Task: estimate the rev-vdW-DF2 result for orthorhombic ordered Sn0.5Ge0.5Se (space group No. 26) ((001)-plane biaxial strain: +1.5%, cell clamped out of plane).
Answer: CBM effective mass 0.26 mₑ

Task: estimate the DFT-PBE result for LuTaO4 (space group P-4m2) (remark: doubtful).
Answer: CBM effective mass 0.68 mₑ

Q: What does DFT (r2SCAN) give for trigonal Sc4AlBN6 (space group No. 156)?
A: The CBM effective mass is 0.35 mₑ.

Task: estimate the DFT-PBEsol result for orthorhombic Zn3STe2 (space group No. 21) ((001) biaxial strain, ε = -1.2%).
Answer: CBM effective mass 0.11 mₑ

Task: estimate the DFT (LDA) result for orthorhombic ordered W0.5Mo0.5Se2 (space group No. 51) (remark: doubtful).
Answer: CBM effective mass 0.67 mₑ

Q: What does DFT-PBE give for tetragonal ordered Hf0.75Zr0.25O2 (space group No. 115) ((100) biaxial strain, ε = -2%)?
A: The CBM effective mass is 0.97 mₑ.

Task: estimate the rSCAN result for LaFe3B4O12 (space group R32) (+0.75% biaxial strain in the (0001) plane) (remark: not the ground state; doubtful).
Answer: CBM effective mass 7.25 mₑ

Q: What does PBEsol+D3 give for tetragonal MgSnO2 (space group No. 99) (pressurized to 4 GPa)?
A: The CBM effective mass is 0.55 mₑ.

Q: What does r2SCAN+D3(BJ) give for BaNa2S2 (space group P-3m1) (on the lattice of BaAg2S2)?
A: The CBM effective mass is 0.63 mₑ.

Q: What does DFT-PBEsol give for Pb2SnTiO6 (space group P4/mmm) (remark: doubtful)?
A: The CBM effective mass is 0.71 mₑ.

Task: estimate the PBE+D3(BJ) result for rhombohedral Sb3AsSe3 (space group No. 160) (uniaxial strain ∥ [1-100]: -2.4%) (remark: doubtful).
Answer: CBM effective mass 1.35 mₑ

Task: estimate the DFT (LDA) result for trigonal Zr3S2Se4 (space group No. 164) (fixed Sn3S2Se4 cell) (remark: doubtful: the gap is so narrow that the bands may be inverted).
Answer: CBM effective mass 0.49 mₑ

Q: What does DFT-PBE give for monoclinic PdSeO4 (palladium(II) selenate) (space group No. 15) (strained +3.6% in shear between [100] and [010])?
A: The CBM effective mass is 2.63 mₑ.

Task: estimate the DFT-PBEsol result for Pb2BiTaO6 (space group Amm2).
Answer: CBM effective mass 0.52 mₑ

Task: estimate the DFT (r2SCAN) result for KBiHf2O6 (space group Fm-3m) (remark: doubtful).
Answer: CBM effective mass 0.28 mₑ

Task: estimate the DFT-PBE result for monoclinic GaIn2BN4 (space group No. 6).
Answer: CBM effective mass 0.12 mₑ